Simulation summary

[DD-PBE0 on HSE06 geometries] wurtzite GaN (P63mc), Fe on Ga's site next to Li on Ga's site, charge 0, spin 5/2, about C1 symmetry, nucleus: Ga with 4 N at 1.93 to 1.95 Å, 5.54 Å from the atom with the most spin (remark: the ground state is unsure; may be spin-contaminated; the isotropic part lacks core polarization): Fermi contact term for ⁶⁹Ga = -18.7 MHz, ⁶⁹Ga anisotropic hyperfine parameter b (A∥ = a + 2b) = 0.27 MHz
[optB88-vdW on rev-vdW-DF2 geometries] bare Re(0001), ordered monolayer of the thiol C8H18S (R-SH → RS* + ½ H2, R = octyl), 5.08 molecules per nm², 1 per cell (remark: not checked against measurements): monolayer formation energy per molecule from the uncoated substrate and the vapor (negative values favorable) = -2.69 eV
[r²SCAN] Al1 N1 Ti2 (P63/mmc, No. 194), hafnium on the titanium site (remark: not checked against measurements): defect formation energy of dissolved Hf, chemical potentials fixed by bulk Hf and bulk Ti = 0.49 eV
[LAK on r²SCAN geometries] amorphous ternary oxide containing indium and zinc in a mole ratio of 2 to 1, Zn atom (bonded to 4 O; 3.23 Å from the defect) at an O vacancy holding one H (charge +1; as H on metal; the missing O was bonded to 3 In and 1 Zn; nearest metals In at 2.1 Å, Zn at 2.4 Å, In at 2.6 Å, In at 2.7 Å and In at 3.0 Å) (remark: such values missed their lab check; a learned potential made the glass; includes a lasting rearrangement of the glass): ⁶⁷Zn quadrupolar coupling constant C_Q = 17.9 MHz
[r²SCAN] SiO2 (P41212), α-cristobalite structure, in tension along [100], other stresses relaxed: transverse strain perpendicular to the loading direction and to [010] at 1% tensile strain = 0.2 %, transverse strain perpendicular to the loading direction and to [010] at 2.5% tensile strain = 0.5 %, transverse strain perpendicular to the loading direction and to [010] at 5% tensile strain = 1.0 %, transverse strain perpendicular to the loading direction and to [010] at 6.2% tensile strain = 1.2 %, transverse strain perpendicular to the loading direction and to [010] at 6.9% tensile strain = 1.4 %, transverse strain perpendicular to the loading direction and to [010] at 7.5% tensile strain = 1.5 %
[RPBE//r²SCAN+rVV10] clean InAs(110), neutral Be atom on In's site, 1.57 nm² cell (remark: r2SCAN+rVV10 missed its lab check; may include the trapping of the dopant's carrier): E_seg (layer 6 → top layer), negative if favorable = 0.33 eV, energy change on moving the atom from the sixth layer to the second layer = 0.25 eV, ΔE_seg(L6→L3), negative for favourable segregation = 0.00 eV, segregation energy from layer 6 to layer 4, negative if favorable = 0.00 eV
[HSE06 on r²SCAN geometries] amorphous Ga-Zn oxide (Ga:Zn = 1:5), O atom (bonded to 1 Ga and 2 Zn; 2.65 Å from the defect) at an O vacancy holding one H (charge +1; as H on metal; the missing O was bonded to 1 Ga and 3 Zn; nearest metals Zn at 1.7 Å, Zn at 2.1 Å, Zn at 2.2 Å, Ga at 3.0 Å and Zn at 3.4 Å) (remark: such values missed their lab check; a learned potential made the glass): ¹⁷O quadrupole coupling constant (C_Q) = 4.61 MHz
[HSE] diamond cubic Si (Fd-3m), In on Si's site next to Pt on Si's site, net spin 1 μB at charge 0 and 0 μB at charge -1 (remark: other motions may carry the capture; such barriers missed their lab check, and real ones can be far lower): Marcus activation energy for hole capture by the defect in charge state -1 = 0.43 eV
[PBEsol on r²SCAN geometries] Ge at an W site in a-W64B20N16, mean over sites (remark: not checked against measurements; a learned potential made the glass; only 2 sites gave a value; sites were chosen for an easy hop of the host's atom): binding energy to a neighboring W vacancy (positive = attractive) = 0.28 eV, hopping barrier to a neighbouring vacant W site = 0.22 eV, Ea(vacancy hop) − Ea(W self-hop), from barrier difference minus vacancy binding = -0.79 eV
[r²SCAN+rVV10] AlN (0001) surface, H-covered, neutral Sb atom on N's site, H on three top atoms in four, 1.00 nm² cell (remark: includes a rearrangement of the surface; its k-points omit Γ, so the gap may be too wide): highest occupied level of the slab (with Sb in the sixth atomic layer, relative to vacuum) = -7.81 eV, lowest unoccupied level of the slab (with Sb in the sixth atomic layer, relative to vacuum) = -4.28 eV
[ωB97X-D3(BJ)] the transition state of the gas-phase protolysis BCl3 + HBr → BBrCl2 + HCl, singlet path: absolute value of the imaginary frequency = 902 1/cm, Hirshfeld group charge Q of the atoms originating from the first reactant = -0.11 e
[ωB97M-V/SMD//B3LYP-D4 with no outer waters] aqueous conversion of [Hf(C3H2O4)(OH)(H2O)5]⁺ (square antiprismatic, singlet, ligand bound by 2 carboxyl O) to [Hf(C3H2O4)(OH)(H2O)3]⁺ (octahedral, singlet, ligand bound by 2 carboxyl O), balanced by liquid water; ligand, in any protonation state: malonate (remark: not checked against measurements): ΔG°(25 °C) = -10.1 kJ/mol
[LAK on r²SCAN geometries] amorphous In-Ga oxide (In:Ga = 1:5), O atom (bonded to 2 In and 1 Ga at 1.88 to 2.20 Å), defect-free, quenched sample 6 (remark: such values missed their lab check; a learned potential made the glass): ¹⁷O quadrupole coupling constant (C_Q) = 5.82 MHz
[RPBE//rev-vdW-DF2] dissociation of MoOCl4* into MoOCl3* and Cl* on the Si-terminated Mo3Si(110) surface precovered with 8.9 Si atoms/nm², 1.35 nm² cell (remark: no saddle, as the path falls straight to the products; the top lies below the separated reactants or products): energy of the highest point on the proposed path relative to the gas-phase reactant = -1.44 eV
[transition-state theory on HSE06-D3(BJ)//r²SCAN+rVV10] hydroxylated m-HfO2(001) (7.6 bridging OH nm⁻²), reaction O-H* + O-InMe2* → (O)2InMe* + CH4 (later ligand exchange; following O-H* + InMe3 → O-InMe2* + CH4; the grafted In is bonded to two O of the surface), 1.06 nm² cell (remark: r2SCAN+rVV10 missed its lab check on barriers): log₁₀ k at 100 °C (barrier crossing, k in s⁻¹) = -0.6, log₁₀ k at 200 °C (barrier crossing, k in s⁻¹) = 2.5, log₁₀ k at 300 °C (barrier crossing, k in s⁻¹) = 4.5, log₁₀ k at 400 °C (barrier crossing, k in s⁻¹) = 6.0
[LDA] vacancy-compensated Ga-doped Pca2₁ ZrO2, Ga on 6.25% of cation sites and vacancies on 1.56% of O sites, (001) film at +2% biaxial strain, one quasi-random Zr30Ga2O63 cell, lowest unconstrained path found for polarization reversal in 32 formula units (remark: not checked against measurements): ΔEsw (switching barrier) = 42.1 meV per formula unit
[DD-r²SCAN] 4H-SiC (P63mc, No. 186), phosphorus on the silicon site neighboring a silicon-site vacancy, in its lowest form at each charge (remark: the spin is unsure; its two charges lie on unlike sites or axes; not checked against measurements): (0/-1) charge transition level above the VBM = 1.99 eV, pressure derivative of the (0/-1) level position above the valence-band maximum = 5 meV/GPa, pressure coefficient of the depth of the (0/-1) charge transition level below the conduction band edge = -2 meV/GPa
[r²SCAN] V_Ga-H complex near the interface of Al2O3 on GaN(0001), 3.4 Å into the GaN from interface 1, the Ga face, (0001), of GaN against Al2O3 (remark: one site in one model; the same calculation in HSE06 missed its lab check): trap energy ET − EV for the -1/-2 transition, with respect to the GaN valence band = 1.34 eV
[r²SCAN] amorphous ternary oxide containing indium and zinc in a mole ratio of 1 to 1, O atom (bonded to 2 In and 2 Zn; to 1 In and 2 Zn without the defect; 3.68 Å from the defect) at interstitial H (charge +1; as a hydroxyl; nearest metals Zn at 2.5 Å, In at 2.6 Å, In at 2.6 Å, In at 2.7 Å and In at 3.1 Å) (remark: such values missed their lab check; a learned potential made the glass; includes a lasting rearrangement of the glass): ¹⁷O quadrupole coupling constant (C_Q) = -2.24 MHz, quadrupolar asymmetry parameter ηQ = 0.62
[HSE06 ΔSCF] SiO2 film on Si3N4, added Cl atom (bonded to 2 Si at 2.12 to 2.20 Å with an angle of 102°; 1.9 Å into the amorphous SiO2 from the interface) at an N vacancy with added Cl (charge +2; 1.9 Å into the amorphous SiO2 from the interface) in a stack (remark: atoms' shifts narrowly missed their lab check; one small model of the interface; atoms move off their sites): Cl 2p3/2 photoelectron binding energy Eb (from the a-Si3N4 valence-band top, scale anchored to one experimental line) = 200.87 eV
[r²SCAN] amorphous ternary oxide containing indium and gallium in a mole ratio of 2 to 1, O atom (bonded to 4 In; 3.87 Å from the defect) at an O vacancy (charge 0; the missing O was bonded to 2 In and 1 Ga; nearest metals In at 1.6 Å, Ga at 1.7 Å, In at 2.6 Å, In at 3.3 Å and In at 3.6 Å) (remark: such values missed their lab check; a learned potential made the glass): ¹⁷O quadrupole coupling constant (C_Q) = -2.02 MHz, quadrupolar asymmetry parameter ηQ = 0.88
[r²SCAN+rVV10] Ruddlesden-Popper-type Ca5Zr4O13, stress-free, space group Cmc21, the ideal Ruddlesden-Popper cell's axes a ≤ b (remark: not checked against measurements): average Zr polar off-centering along a = 0.022 angstrom, mean polar displacement Δ_Zr along b = 0.022 angstrom, mean Zr polar displacement ⟨uc⟩ = 0.000 angstrom, ionic polarization calculated from formal charges = 8.4 μC/cm²
[ωB97X-D3(BJ)] gaseous InCl2(iPr-amd)⁻, doublet, anion of: dichloro(N,N'-diisopropylacetamidinato)indium: maximum Hirshfeld Nα − Nβ on one Cl atom = 0.13, Hirshfeld spin population on the N,N'-diisopropylacetamidinato ligand = 0.15
[harmonic transition-state theory on optB88-vdW//rev-vdW-DF2] the reaction Si3H8* → SiH3SiHSiH3* + H* on Ru/Si-terminated CsCl-type RuSi(110) precovered with 6.2 CO per nm², 0.97 nm² cell (remark: the same calculation in rev-vdW-DF2 missed its lab check on clean surfaces' barriers; an adsorbed state may be short-lived; the barrier may be too high, as the path starts above the reactants' lowest state): log10 of the site-normalized backward rate constant in s⁻¹ at unit coverages, 300 °C = 4.7